surface reaction N$_2$H$_4$* → NH$_2$NH* + H* on the (111) face of iridium at an initial methylcyclopentadienyl (MeCp) coverage of 1.9 nm⁻², A = 1.61 nm² by harmonic transition-state theory on rev-vdW-DF2 (remark: this method missed its lab check on clean surfaces' barriers; any barrier to entering the layer is left out) -> common logarithm of the reaction probability per surface collision from the gas phase at 300 °C, layer blocking not included -0.1
reaction Rh(acac)(cod)* → Rh(cyclo[CH2CH2CHCHCH2CHCHCH])(acac)* + H* on Rh(111) precovered with 1.3 acac per nm², 1.57 nm² cell, acac: acetylacetonate, cod: 1,5-cyclooctadiene by harmonic transition-state theory on RPBE//rev-vdW-DF2 (remark: any barrier to entering the layer is left out; may be too fast, as any rise to the separated fragments isn't counted) -> common logarithm of the reaction probability per surface collision from the gas phase at 300 °C, layer blocking not included -29.1
reaction Ru(PhEt)(chd)* → Ru(cyclo[C(CHCH3)CHCHCHCHCH])(chd)* + H* on Ru(0001) precovered with 5.0 H per nm², 1.59 nm² cell, PhEt: ethylbenzene, chd: 1,3-cyclohexadiene by harmonic transition-state theory on optB88-vdW//rev-vdW-DF2 (remark: the same calculation in rev-vdW-DF2 missed its lab check on clean surfaces' barriers; the search may have missed a lower arrangement of the layer; any barrier to entering the layer is left out; may be too fast, as any rise to the separated fragments isn't counted) -> common logarithm of the reaction probability per surface collision from the gas phase at 300 °C, layer blocking not included 0.0
HCOOH(a) → CHOH(a) + O(a) on the Mo(110) surface with a preadsorbed oxygen density of 10.7 atoms/nm², A = 1.12 nm² by harmonic transition-state theory on rev-vdW-DF2 (remark: this method missed its lab check on clean surfaces' barriers; the layer has a lower arrangement that the search missed; the barrier may be far too high, as the path may not begin at the reactant's lowest pose; counts from the reactant's rearranged layer; the top may be too high, as its layer is in a higher form than the reactant's; any barrier to entering the layer is left out) -> common logarithm of the reaction probability per surface collision from the gas phase at 300 °C, layer blocking not included -5.3